{"compound": "substitutional Hf on the Ru site in amorphous Ru₇₀Ta₃₀", "system": "site-averaged", "method": "DFT (r2SCAN)", "remark": "not checked against measurements; a learned potential made the glass; only 2 sites gave a value; sites were chosen for an easy hop of the host's atom", "Em (hop into adjacent Ru vacancy) [eV]": 0.29}
{"compound": "substitutional Be on the Ru site in amorphous Ru₃₇Ta₃₇N₂₆", "system": "site-averaged", "method": "RPBE on r²SCAN geometries", "remark": "not checked against measurements; a learned potential made the glass; only 2 sites gave a value; sites were chosen for an easy hop of the host's atom", "Em (hop into adjacent Ru vacancy) [eV]": 0.91}